Computed values

formula & space group & case & theory & isomer shift at Ir nuclei with respect to a metallic Ir absorber [mm/s] \\
\hline
NbIr4Zn3 & P4/mmm, No. 123 & 193Ir Mössbauer spectrum & r2SCAN & -0.53 \\
ScIr2Zn & P4/mmm, No. 123 & 193Ir Mössbauer spectrum & r2SCAN & -0.08 \\
Cr2Ni5Ir2 & P-1 & 193Ir Mössbauer spectrum & r2SCAN & 1.23 \\
SrIrIn & C2/m & 193Ir Mössbauer spectrum & r2SCAN & 1.30 \\
Ca2IrSi & Amm2, No. 38 & 193Ir Mössbauer spectrum & r2SCAN & 1.51 \\
Y2IrAl4Ge2 & I4/mmm, No. 139 & 193Ir Mössbauer spectrum & r2SCAN & 0.91 \\
HfIrAl2 & Cmcm & 193Ir Mössbauer spectrum & r2SCAN & 1.16 \\
MgIr2Zn & C2/m & 193Ir Mössbauer spectrum & r2SCAN & -0.18 \\